First-principles data

Calculations on a C atom (in a molecule with no bond to the surface; bonded to 2 H, C and Si) of intact adsorbed (3-aminopropyl)triethoxysilane on amorphous SiO2 with 4.1 Si-CH3 per nm² (coverage 0.69 per nm²) with HSE06 ΔSCF on r2SCAN+rVV10 geometries (remark: its lab check passed, but had no case like this; one small patch, and a learned potential made the glass) yield a core-level C 1s binding energy (from the vacuum level of the adsorbate-free surface, calibrated to one measured line) of 288.86 eV. Calculations on a C atom (in C8H8O2Ru; bonded to O and Ru, and to 3 Ru of the surface; one of 2 alike) of reacted tricarbonyl(1,3-cyclohexadiene)ruthenium (split into C8H8O2Ru (on Ru) and CO (on Ru)) on uncovered (0001) face of ruthenium (coverage 0.99 per nm²) with RPBE ΔSCF on r2SCAN+rVV10 geometries (remark: its lab check passed, but had no case like this; other products may be lower) yield a core-level C 1s binding energy (from the Fermi level, calibrated to one measured line) of 285.24 eV.